- RuCoNi [P3m1], +1% biaxial strain in the (0001) plane: WC magnetic moment 0.56 μB/atom
- hexagonal WSSe [#187], biaxially strained by -1% in the (0001) plane: DFT (LDA) direction-averaged hole mass m_h (harmonic mean) 0.763 m_0